## CaAu2In (space group Fm-3m), Ga substituting for Au, 1 in 16
LDA results
remark: doubtful: it includes the strain energy of another functional's geometry
substitution energy: 0.55 eV

## calcium titanium oxide CaTi₂O₄ (space group Cmcm, no. 63), Ba incorporated on the Ca sublattice, 1 in 6
HSE06 results
substitution energy: 1.83 eV

## Sn₄Si₄C₃Ge₅ (space group P1, no. 1), Bi incorporated on the Ge sublattice (site 1 of 5), 1 in 10
MACE-MPA-0 (machine-learned potential) results
substitution energy: 0.88 eV

## D024 TiPt3 (space group P63/mmc), Bi substituting for Pt (site 1 of 2), 1 in 24
r2SCAN results
substitution energy: 3.13 eV

## hafnium zirconium nitride HfZr₅N₅ (space group P1̄, no. 2), Nb incorporated on the Zr sublattice (site 3 of 3), 1 in 15
r2SCAN results
substitution energy: 1.20 eV

## geikielite (MgTiO₃), Ru incorporated on the Ti sublattice, 1 in 14
AM05 results
remark: doubtful: it includes the strain energy of another functional's geometry
substitution energy: 7.60 eV

## Ga5Al3N6P2 (space group Cm), B substituting for Al (site 3 of 3), 1 in 6
r²SCAN+SOC results
remark: doubtful: it includes the strain energy of another functional's geometry
substitution energy: 2.71 eV

## MgCd₅Se₂Te₄ (space group P3m1, no. 156), Br incorporated on the Te sublattice (site 3 of 4), 1 in 12
HSE06 results
substitution energy: 0.82 eV